La16Pd15SnSb32 (lanthanum palladium tin antimonide) [I-42m, no. 121], element: Sn | r2SCAN+rVV10 | ¹¹⁹Sn Δδ_IS (max − min over sites): 0.00 mm/s | ¹¹⁹Sn quadrupole splitting: 0.31 mm/s
AgCuSnTe3 [P21/m], element: Sn | r2SCAN+rVV10 | ¹¹⁹Sn Δδ_IS (max − min over sites): 0.00 mm/s | ¹¹⁹Sn quadrupole splitting: 0.21 mm/s
Pt-Sn compound Pt3Sn2 [Cmcm, no. 63], element: Sn | DFT-r2SCAN | ¹¹⁹Sn Δδ_IS (max − min over sites): 0.16 mm/s | ¹¹⁹Sn quadrupole splitting: 0.95 mm/s